Computed values

Crystal & Space group & System & Method & Remark & Result \\
\hline
adsorbate-free W(110) against non-crystalline Si3N4 with 4.3 NH2 and 4.3 NH per square nanometre & - & initial uptake of Si2Cl6 after the inhibitor aniline (100 Pa; a full layer wherever it stays), precursor at 10 Pa & transition-state theory on rev-vdW-DF2//r²SCAN+rVV10 (no better than guessing on published processes) & this method missed its lab check on sticking probabilities; first steps on ideal surfaces, not a film's selectivity; one patch of a glass that a learned potential made; the limits are for a further step that takes 1 s or no time; the slab has a lower form; this approach missed its lab check on selectivity; uptake on W(110) is rough & lower limit of log10 of the uptake rate on W(110) over that on Si3N4 (400 °C) 0.9; lower limit of log10 of the uptake rate on W(110) over that on Si3N4 (550 °C) -1.4; upper limit of log10 of the uptake rate on W(110) over that on Si3N4 (400 °C) 3.4; upper limit of log10 of the uptake rate on W(110) over that on Si3N4 (550 °C) 3.9 \\
LaOs2Si2 & I4/mmm & r2SCAN structure & r²SCAN + Boltzmann transport with a constant mean free path & this method missed its lab check; so anisotropic that a polycrystal's value can lie far from the mean & apparent carrier density from the size of the mean Hall coefficient at 295 K 1.82 ×10²² cm⁻³; Hall mobility at 295 K per nm of mean free path 2.14 cm²/(V s) \\
amorphous SiO2 with 1.4 free OH per nm² & - & top Si atom (originally bonded to 4 O) carrying 3 acac (the surface has 3 H on its O atoms), 1.45 nm² cell & r²SCAN+rVV10 & another bridge of the slab opens too; crowded by its periodic images; one patch of a glass that a learned potential made; the site is in a strained three-membered ring; the surface is metastable, as it has a lower form & Bader charge of the Si atom 3.37 e; total Bader charge of the ligands -2.44 e; outward displacement of the Si atom 2.31 Å; length of the Si atom's shortest bond to the surface 1.67 Å; number of the Si atom's remaining bonds to the surface 1 \\
amorphous InGaZnO4 & - & In atom (bonded to 4 O and 1 H; to 5 O without the defect; 1.97 Å from the defect) at an O vacancy holding two H (charge +2; as one H on metal and a hydroxyl; the missing O was bonded to 2 In and 1 Zn; nearest metals In at 2.0 Å, In at 2.3 Å, Zn at 2.7 Å, Ga at 3.4 Å and Ga at 3.6 Å) & HSE06 on r²SCAN geometries & such values missed their lab check, which had only other elements; a learned potential made the glass; the structure isn't a minimum in HSE06 & quadrupole coupling C_Q of ¹¹⁵In -238 MHz \\
bare AlN(10-10) & - & F atom (bonded to Al of the surface; F-surface Al 1.67 Å; one of 2 alike) of reacted NF3 (split into N (on N) and 3 × F (on Al)), coverage 1.08 per nm² & HSE06 ΔSCF on r²SCAN+rVV10 geometries & its lab check passed, but had no case like this; other products may be lower & core-level F 1s binding energy (from the vacuum level of the adsorbate-free surface, calibrated to one measured line) 688.85 eV \\
gas-phase dissociative electron attachment e⁻ + FeCpH(CO) → FeCpH⁻ + CO & - & - & B2GP-PLYP-D3(BJ)//ωB97X-D3(BJ) & not checked against measurements & thermochemical threshold energy at 0 K 0.18 eV \\
1-methoxy-2-methyl-2-propanol adsorbed on bare Cu(111) & - & coverage 1.14 per nm², intact & r²SCAN+rVV10 & this method missed its lab check & adsorption energy (negative if bound) -0.92 eV \\
Pt in place of one Rh atom 5.2 Å below the Rh(110) surface & - & - & RPBE on rescaled rev-vdW-DF2 geometries & the same calculation in rev-vdW-DF2 missed its lab check on pure metals & substitution energy (Pt taken from solid Pt, Rh returned to solid Rh) -0.05 eV \\
organosilicate glass (SiCOH) with one methyl group to each Si (modelled as Si22C22O33H66) & - & one N2 molecule, at one cell's bottleneck, centred 1.94 Å from the nearest atom of the undisturbed glass, closest contact N to H 2.44 Å & r²SCAN+rVV10 & not checked against measurements; the glass is a bond-switching model; what the saddle joins is unconfirmed; a lower path may be missing; the top is approximate, as no saddle converged & barrier to permeation (highest point of the easiest path through the glass, relative to the free gas) 0.20 eV; barrier to diffusion (highest point of the easiest path through the glass, relative to the lowest site) 0.42 eV; zero-point correction to the barrier to permeation 0.03 eV \\
tetragonal (P42/nmc) ZrO2 with N on 3.12% of the anion sites and compensating vacancies on 1.56% of the O sites & - & clamped to the polar phase's (001) plane at +2% biaxial strain, in its own lowest orientation, Zr32O61N2 cell & DFT-r2SCAN & not checked against measurements; the tetragonal cell is distorted, and is tetragonal only on average & mean optical permittivity 4.88 \\
hexagonal lanthana & - & native oxygen interstitial, charge +1, spin 1/2, about Ci symmetry, nucleus: La with 7 O at 2.37 to 2.75 Å, 4.11 Å from the atom with the most spin, mean of 2 alike & r²SCAN on HSE06 geometries & this charge is never the stable one; the isotropic part lacks core polarization & isotropic ¹³⁹La hyperfine coupling a 0.87 MHz; axial ¹³⁹La hyperfine coupling b (A∥ = a + 2b) 0.64 MHz \\
diamond cubic Si & Fd-3m & Zn on Si's site next to Zn on Si's site, charge -1, spin 1/2, about C2h symmetry, nucleus: Si with 4 Si at 2.36 Å, 3.84 Å from the atom with the most spin, mean of 4 alike & DFT-HSE06 & probably depends on the cell's size; the isotropic part lacks core polarization & isotropic ²⁹Si hyperfine coupling a -3.66 MHz; axial ²⁹Si hyperfine coupling b (A∥ = a + 2b) -1.80 MHz \\